Simulation summary

Calculations on a 2D slab of Bi₂Sb₂S₃Te₃ with HSE12 yield a calculated largest E_g near the Fermi energy of 0.617 eV and a calculated highest occupied to lowest unoccupied eigenvalue gap of 0.617 eV. Calculations on a neutral vacancy on the oxygen sublattice (site 3 of 4) in ScAgP₂O₇ (C2, #5) (33-atom cell, from the pure elements) with HSE06 (remark: doubtful: it includes the strain energy of another functional's geometry) yield an E_f of 4.70 eV. Calculations on Y₂SnN (R3̄m, #166) with MACE-MPA-0 (machine-learned potential) (remark: without LO-TO splitting) yield a highest Γ-point phonon frequency of 315 cm^-1. With HSE06, we obtain for Zr substituting for La in LaCoC (P42/mmc) (1 in 8) (remark: doubtful: it includes the strain energy of another functional's geometry) a substitutional energy of -0.17 eV. Calculations on a neutral vacancy on the copper sublattice (next to 4 Cu and 8 Pt) in Pt₄Cu₃Sn (I4/mmm, #139) (32-atom cell) with PBEsol yield a D(E) averaged from about 0.4 eV below to about 0.4 eV above E_F of 0.424 states/eV per atom. Calculations on VHf₂Se₄S₂ (C2/m, #12) with rVV10 yield a magnetization M of 0.12 Bohr magnetons per atom. With r2SCAN+D3(BJ)-ATM, we obtain for vanadium substituting for niobium (6-fold site) in CaNb₃O₆ (Immm, #71) (1 in 12) (remark: doubtful: the cells may be in different spin or electronic states, so their differences needn't come from the stated change) a D(E) averaged from about 0.4 eV below to about 0.4 eV above E_F of 0.200 states/eV per atom. With HSE06, we obtain for the Sr₂ZnGeN(010) surface (P2₁/m, #11) (5.6 Å film) a D(E) averaged from about 0.2 eV below to about 0.2 eV above E_F of 0.256 states/eV per atom. Calculations on Cs2PuO2Br4 (C2/m) with HSE06 yield a largest on-site spin moment of 2.330 μ_B. With r2SCANh, we obtain for SnPt₃Se₈ (C2/m, #12) a calculated largest E_g near the Fermi energy of 0.516 eV and a calculated highest occupied to lowest unoccupied eigenvalue gap of 0.516 eV. Calculations on AgCu₂Cl₄ (P4̄2m, #111) with PBEsol yield a D(E) averaged from about 0.4 eV below to about 0.4 eV above E_F of 0.923 states/eV per atom, a spin polarization near E_F of -15.27 % and a largest on-site spin moment of 0.161 μ_B. With MS1, we obtain for zinc substituting for titanium in β-Ti₃Au (Pm3̄n, #223) (1 in 24) (remark: doubtful: it includes the strain energy of another functional's geometry) a substitutional energy of 0.87 eV.